compound	symmetry	case	measured	functional	remark	result
manganese silicide Mn3Si	I4/mmm	-	-	r2SCANh	-	net magnetization 0.75 μ_B/atom
pyrochlore Dy2Ti2O7	-	-	-	HSE06	4f levels left out	theoretical min. direct gap 4.51 eV; theoretical SOC-corrected band gap 4.49 eV
C14 YMg2	-	hydrogen in an interstitial position (H_i)	-	r²SCAN	-	ΔM_tot of the cell on adding one H atom 0.00 Bohr magnetons
HfNi4Ag	F-43m	-	-	r²SCAN	-	elastic shear modulus 94 GPa; Young's modulus 244 GPa
Sn2Sb	R-3m	-	-	rev-vdW-DF2	-	theoretical density 6.71 g/cm^3; decomposition energy ΔEd (compound minus competing phases) 48 meV/atom; DOS(EF) 0.47 per eV per atom
LiCa3YMg3SeS7	Cm	-	-	r²SCAN	-	hydrogenic donor ionization energy ED 44.8 meV; effective donor Bohr radius aD 10.9 Å; total (electronic + ionic) dielectric constant ε0 for screening of a point charge 14.5
aluminum tantalum sulfide AlTa4S8	P63/mmc	-	-	r²SCAN	-	mean atomic volume 17.9 Å³/atom
Nb2MoCN2	Amm2	-	-	r²SCAN	-	elastic shear modulus 231 GPa; Young's modulus 565 GPa
AgMg2GaS4	I-42m	-	-	the study of doping limits (r2SCAN, against HSE06's band edges)	-	n-type doping limit (E_CBM − EF) 0.85 eV; lowest Fermi level attainable by p-type doping, referenced to the VBM 0.83 eV
NiCuZn2 intermetallic	P4/mmm	(111) slab	-	r²SCAN	on (111), next to Ni	Ea(H2* dissociation, r2SCAN) 0.03 eV
CaLaGaHfO6	Pc	neutral oxygen-site vacancy (V_O), under oxygen-rich conditions	-	r²SCAN	-	ΔEf 6.16 eV
aluminum chloride AlCl3	C2/m	spin polarisation off	AlCl3 (C2/m): formation enthalpy -1.825 eV/atom (298.15 K)	r²SCAN	-	enthalpy of formation -1.78 eV/atom